DFT results

We ran r2SCAN+rVV10 on C₅H₁₄N₂O₇Se₂V (P2₁, No. 4) and found that its formation enthalpy is -0.6 eV/atom. We ran r2SCAN on La₂PdAu₃Sn₂ (P3m1, No. 156) and found that its formation enthalpy is -0.8 eV/atom. When NaB₃SeO₇ (P2₁/c, No. 14) is calculated with r2SCAN, the formation enthalpy is -2.1 eV/atom. We ran r2SCAN on MnRuSi₂ (P4/mmm, No. 123) and found that its formation enthalpy is -0.4 eV/atom. When YMnGeO₅ (P-1, No. 2) is calculated with r2SCAN+U, the formation enthalpy is -2.6 eV/atom. When ZnIn₂Ga₈ (P4/mmm, No. 123) is calculated with r2SCAN, the formation enthalpy is 0.1 eV/atom. We ran r2SCAN on La₂PtIn (Cmcm, No. 63) and found that its formation enthalpy is -0.9 eV/atom. We ran r2SCAN on FeRh₅Zn₄ (P4/mmm, No. 123) and found that its formation enthalpy is -0.4 eV/atom. We ran r2SCAN+rVV10 on K₃TlBi₂S₆ (C2/m, No. 12) and found that its formation enthalpy is -0.9 eV/atom. When CuIn₅Te₈ (P-42m, No. 111) is calculated with r2SCAN+rVV10, the formation enthalpy is -0.4 eV/atom. When AgBC₄N₄ (P-43m, No. 215) is calculated with r2SCAN, the formation enthalpy is 0.3 eV/atom. We ran r2SCAN on Ca₆Mg₅Al (Immm, No. 71) and found that its formation enthalpy is -0.1 eV/atom.